Simulation summary

ThScPd (Pnma); DFT (r2SCAN); Bader charge on Pd -2.33 e
PdScHo (Pnma, #62); DFT (r2SCAN); Bader charge on Pd -2.60 e